- ordered MgSi₀.₅Ge₀.₅O₃ [R3]: rigid-ion Morse (force field) θD from elastic constants 714.0 K
- Ti₂ZrZn [P4mm]: GGA-PBEsol θD from elastic constants 344.0 K
- GaSbTeO6 [P312]: LDA (remark: doubtful: it relaxed to a cell whose proportions differ from the given one's by over 8%) θD from elastic constants 310.5 K
- YIrH₆ [R3̄m]: rVV10 θD from elastic constants 407.2 K